Calculated properties

crystal, case, functional, Mn displacement from the ideal lattice site [Å]
AlN, "manganese replacing aluminum, neutral defect with 4 unpaired electrons", DFT-r2SCAN, 0.02
corundum (Al₂O₃), "manganese replacing aluminum, q = +1, spin state 2S = 3", DFT-r2SCAN, 0.06